Computed values

- amorphous HfO2 with 6.7 OH per nm², C atom (in a molecule with no bond to the surface; bonded to H and 2 C; one of 2 alike) of intact adsorbed pyrrole, coverage 0.84 per nm²: r²SCAN+rVV10 (remark: one small patch, and a learned potential made the glass) bond length C-H 1.08 Å, shortest bond length C-C 1.37 Å, longest bond length C-C 1.42 Å, height above the adsorbate-free surface's top heavy atom -0.9 Å
- thermal ALD of TiSi2 on Si-terminated C49-TiSi2(021) (axes a < c < b) from Ti(N(CH3)2)2Cl2, then SiHCl3, then H2, doses: 10 Pa for 2 s then 100 Pa for 10 s then 100 Pa for 10 s, with 5 s purges: a mean-field microkinetic model on optB88-vdW//rev-vdW-DF2 (worse than guessing on published processes) (remark: this model missed its lab check; growth from the precursor alone may be false; the model has no sink for the precursor's carbon, so any that stays limits growth; some by-products' volatility is assumed; no growth of TiSi2, with solid TiN favoured; that may be false, as this functional puts deposition too far uphill) net Si growth per cycle (100 °C) 0.00 atoms/nm², net Ti growth per cycle (100 °C) 0.00 atoms/nm²
- substitutional Sb on the Se site in freestanding 1T-ZrSe2 monolayer: rev-vdW-DF2 (remark: not checked against measurements) formation energy when neutral (from solid Sb and solid Se) 2.56 eV
- bilayer of H-MoSTe (S-Mo-Te from the bottom) on H-MoSTe (Te-Mo-S from the bottom) in AbA BaB stacking, anion positions in capital letters, lowest atomic plane first: optB86b-vdW (remark: not checked against measurements) interlayer shear mode of rigid layers 14.8 cm-1, interlayer breathing mode of rigid layers 31.8 cm-1